First-principles data

1. vacancy on a W site near the hexagonal BN/monolayer WSe$_{2}$ interface, 3.2 Å into the monolayer WSe2 from interface 2, at a site bonded to 6 Se: TASK (remark: one site in one model; shallow levels aren't counted; includes a wider rearrangement of the stack; the carrier is trapped on other atoms nearby) energetically favoured charge state with the Fermi level at the valence-band maximum of single-layer WSe$_{2}$ 0.00 e, lowest-energy charge state when the Fermi level is at the conduction band edge of the WSe$_{2}$ monolayer -2 e